Calculated properties

r2SCAN+U run on CaFeO3 (space group Imma) finished: interband ε_2 at 3 eV = 8.4, interband ε_2 at 5 eV = 1.2
r2SCAN run on MgGa2 (space group P6_3/mmc) finished: interband ε_2 at 0.5 eV = 20, interband ε_2 at 0.75 eV = 19, interband ε_2 at 1 eV = 22, interband ε_2 at 1.25 eV = 22, interband ε_2 at 1.5 eV = 26, interband ε_2 at 2 eV = 86
r2SCAN run on Zr3GeP (space group Cmcm) finished: average interband ε₂ between 800 and 2500 nm = 34
r2SCAN run on VRuPd (space group Cmc21) finished: absorption cross section per unit volume of a small sphere in water from 400 to 700 nm = 8.1 μm²/μm³, absorption cross section per unit volume of a small sphere in water from 700 to 1350 nm = 2.8 μm²/μm³
r2SCAN shifted to the HSE06 gap run on Ag2Nb4O11 (space group Cc) finished: direct-transition absorption onset at α = 1 × 10⁴ cm⁻¹ = 3.79 eV, theoretical onset energy in excess of the band gap E_g = 0.15 eV, direct-transition absorption onset at α = 10 × 10⁴ cm⁻¹ = 3.97 eV, linear absorption coefficient (direct transitions, 589 nm) = 0.00 per μm, ideal solar cell efficiency for a 0.5 μm thick absorber with direct absorption only = 0.4 %
r2SCAN run on LaPdCd2 (space group Cmcm) finished: electric field gradient (EFG) V_zz at lanthanum nuclei = 5.55 ×10²¹ V/m², La quadrupolar asymmetry parameter η_Q = 0.21, La quadrupolar coupling magnitude = 27.7 MHz, highest NQR transition frequency for La = 5.90 MHz, electric field gradient (EFG) V_zz at palladium nuclei = 15.9 ×10²¹ V/m², Pd quadrupolar asymmetry parameter η_Q = 0.39
r2SCAN run on Sc6Ge2AsTe3 (space group C2/m) finished: wavelength of the dip in reflectivity = 510 nm, reflectivity at the dip = 36 %
r2SCAN run on CaRuZn (space group Imma) finished: average QTAIM atomic volume of Ca = 13.2 Å^3, average QTAIM atomic volume of Ru = 23.1 Å^3, average QTAIM atomic volume of Zn = 17.6 Å^3
r2SCAN run on Ca2YGaTe5 (space group Cmc2_1) finished: r2SCAN band gap without spin-orbit coupling = 1.05 eV
r2SCAN run on Rh3Pd2Pt3 (space group C2/m) finished: N(E_F) including spin-orbit coupling = 1.56 per eV per atom
r2SCAN run on TaPd6Te (space group P4/mmm) finished: Re ε_r at 633 nm wavelength = 6.6, imaginary part of the dielectric function at 633 nm = 28
r2SCAN run on Sr3CuNb2O9 (space group C2/m) finished: B/G ratio = 2.11, longitudinal elastic wave velocity (v_l) = 6.48 km/s, sound velocity v_T (shear mode) = 3.49 km/s, Debye-averaged speed of sound = 3.90 km/s, Debye temperature T_D = 494 K, minimum phonon thermal conductivity = 1.4 W/m·K